| crystal | case | functional | result |
|---|---|---|---|
| TS(SiBr<sub>4</sub> + SiH<sub>2</sub>Cl<sub>2</sub> → SiHCl<sub>2</sub>SiBr<sub>3</sub> + HBr, gas-phase silylation) | singlet path | ωB97X-D3(BJ) | Si-Br distance (breaking bond) 2.70 Å; breaking-bond Si-Br MBO 0.56; H-Si distance (breaking bond) 1.78 Å; breaking-bond H-Si MBO 0.29; Si–Si distance of the bond being formed 2.62 Å; Mayer bond order (MBO) of the Si–Si bond being formed 0.49 |
| transition state for the gas-phase protolysis reaction SiBr<sub>3</sub>OCH<sub>3</sub> + CH<sub>3</sub>OH → SiBr<sub>2</sub>(OCH<sub>3</sub>)<sub>2</sub> + HBr | singlet path | ωB97X-D3(BJ) | Si-Br distance (breaking bond) 2.71 Å; breaking-bond Si-Br MBO 0.55; H-O distance (breaking bond) 1.03 Å; breaking-bond H-O MBO 0.73; r(Si–O) for the bond being formed 1.80 Å; Si–O Mayer bond order (forming bond) 0.80 |